DFT results

K2NiF4-type Sr2RuO4, chlorine-on-oxygen substitution (next to 2 Ru), 12.5% Cl doping by DFT-HSE06 (remark: doubtful: the cell isn't fully relaxed) -> density of electronic states g(E) within roughly 0.4 eV on either side of the Fermi level 0.191 states/eV per atom
filled skutterudite SrPt4Ge12 by vdW-DF-cx -> density of electronic states g(E) within roughly 0.4 eV on either side of the Fermi level 0.475 states/eV per atom
YPtSi (Pnma), Hf substituting for Y, 1 in 8 by HISS+SOC -> density of electronic states g(E) within roughly 0.4 eV on either side of the Fermi level 0.279 states/eV per atom
HfIrRh2 (P4/mmm), neutral Hf vacancy, 32-atom cell by DFT-PBEsol -> density of electronic states g(E) within roughly 0.4 eV on either side of the Fermi level 0.939 states/eV per atom
Mg2Ga (#159), indium-on-gallium substitution (site 1 of 2), 1 in every 18 substituted by DFT-r2SCAN -> density of electronic states g(E) within roughly 0.4 eV on either side of the Fermi level 0.311 states/eV per atom
ZrCo3B2 (#191), gallium-on-boron substitution, 1 in every 12 substituted by vdW-DF-cx -> density of electronic states g(E) within roughly 0.4 eV on either side of the Fermi level 0.551 states/eV per atom
Sc4CSb2 (#139), neutral vacant scandium site (10-fold site), calculated in a cell of 35 atoms by DFT-HSE06 -> density of electronic states g(E) within roughly 0.4 eV on either side of the Fermi level 0.554 states/eV per atom
Al4Ti3C6 (#166), neutral vacant titanium site (site 1 of 2), calculated in a cell of 52 atoms by HSEsol -> density of electronic states g(E) within roughly 0.4 eV on either side of the Fermi level 0.182 states/eV per atom